Calculated properties

tetragonal Hf2GaBi3 intermetallic [P-4m2, #115]
functional: r²SCAN+SOC
DOS within ~0.2 eV of EF: 0.333 states/eV per atom

trigonal titanium oxide (Ti6O) [P-31m, #162]
functional: r2SCAN
DOS within ~0.2 eV of EF: 0.684 states/eV per atom